r²SCAN+rVV10, for its lowest face predicts that Al1 Ge7 Ti4 (I-4m2) has a γs of 1.47 J/m^2 and a work function Φ of 4.27 eV. r2SCAN predicts that Ni3RhGe4 (P21/m) has a magnetic moment per atom of 0.0 μB per atom.